BiMg4Al3Cr4S16 (P2/m) by HSE06 hybrid DFT => largest site-resolved magnetic moment 2.84 μ_B, μ_0M_s 0.00 T, E(lowest non-FM order) − E(FM) -5 meV per magnetic atom
rhombohedral Ni3Ga2TiO8 (R-3m) by r2SCAN meta-GGA => largest site-resolved magnetic moment 1.63 μ_B, μ_0M_s 0.00 T, E(lowest non-FM order) − E(FM) -7 meV per magnetic atom